YBe2Si2 (yttrium beryllium silicide) (space group P-3m1)
functional: r2SCAN
volume: 16.7 Å^3/atom

KBeScTe3 (space group Cmcm)
functional: r2SCAN
volume: 30.2 Å^3/atom